First-principles data

Within transition-state theory on rev-vdW-DF2//r2SCAN+rVV10, the reaction Si(OH)(OtBu)3 → C12H27O4Si* + H* (by O-H scission; Si(OH)(OtBu)3 = tris(tert-butoxy)(hydroxy)silane) at a full inhibitor layer of butanethiol (bound by BuSH → C4H9S* + ½ H2; 6.1 per nm²) on bare (111) face of copper (1.48 nm² surface unit cell, gas-phase pressure of 10 Pa) (remark: not checked against measurements; a structure isn't fully relaxed; a surface atom is drawn up, over an unknown barrier; an inhibitor lifts off the surface, over an unknown barrier; from a constrained structure, not a true saddle; includes a rearrangement of the surface; with estimated vibrations) is found to have an activation energy for reaction out of the adsorbed state from the Arrhenius equation at 250 °C of 4.11 eV, a lg(k/s⁻¹) for the reaction starting from the adsorbed state, 250 °C of -25.6 and a log10 of the reaction probability at 250 °C of -41.3.

The reaction Hf(NMe2)4 → C8H23HfN4* + H* (by C-H scission; Hf(NMe2)4 = tetrakis(dimethylamido)hafnium) at a full inhibitor layer of p-toluidine (bound by toluidine → C7H8N* + ½ H2; 1.9 per nm²), less one molecule per cell, on bare (0001) face of ruthenium (1.57 nm² surface unit cell, gas-phase pressure of 10 Pa) was studied in transition-state theory on r2SCAN+rVV10 (remark: not checked against measurements; with estimated vibrations), where its activation energy for reaction out of the adsorbed state from the Arrhenius equation at 250 °C equals 0.28 eV, its log10(ν / s⁻¹) of the reaction out of the adsorbed state at 250 °C equals 13.1, its lg(k/s⁻¹) for the reaction starting from the adsorbed state, 250 °C equals 10.4, its log k_b (base 10, backward reaction, s⁻¹) at 250 °C equals 5.2 and its log10 of the reaction probability at 250 °C equals 0.0.

Within transition-state theory on ωB97M-V//r2SCAN+rVV10, the reaction O-[C2H6ClSi]* + Hf(NMe2)4 → O-Hf(NMe2)3* + [C2H6ClSi]NMe2 (Hf(NMe2)4 = tetrakis(dimethylamido)hafnium) at a full inhibitor layer of dichlorodimethylsilane (bound by SiMe2Cl2 + H* → SiC2H6Cl* + HCl; 3.3 per nm²) on amorphous HfO2 with 6.7 OH per 100 Å² of surface (1.19 nm² surface unit cell, gas-phase pressure of 10 Pa) (remark: not checked against measurements; a higher saddle may lie on the way; an unconfirmed saddle; one patch of a glass that a learned potential made; with estimated vibrations) is found to have an activation energy for reaction out of the adsorbed state from the Arrhenius equation at 250 °C of 1.72 eV, a lg(k/s⁻¹) for the reaction starting from the adsorbed state, 250 °C of -5.9, a log k_b (base 10, backward reaction, s⁻¹) at 250 °C of 8.8 and a log10 of the reaction probability at 250 °C of -17.1.

Within transition-state theory on r2SCAN+rVV10, the reaction [C6H6N]* + GaCl3 → Cl* + [C6H6N]GaCl2 at a full inhibitor layer of aniline (bound by aniline → C6H6N* + ½ H2; 4.5 per nm²) on clean TiN(100) surface (1.78 nm² surface unit cell, gas-phase pressure of 10 Pa) (remark: not checked against measurements; an unconfirmed saddle; its electronic state is in doubt; with estimated vibrations) is found to have an activation energy for reaction out of the adsorbed state from the Arrhenius equation at 250 °C of 1.56 eV, a log10(ν / s⁻¹) of the reaction out of the adsorbed state at 250 °C of 13.1 and a lg(k/s⁻¹) for the reaction starting from the adsorbed state, 250 °C of -1.9.